Computed values

Task: estimate the r2SCAN+rVV10 result for Sr2Pb6La4V5S22 (space group P-1) (orbitals: La Pb S Sr V).
Answer: relative S-p weight at the conduction band edge of the isolated layer 16 %, monolayer CBM Sr(s) fraction 0.00 %, Sr d character at the conduction band minimum of the free-standing monolayer 0.00 %, monolayer CBM V(s) fraction 1 % and V d character at the conduction band minimum of the free-standing monolayer 79 %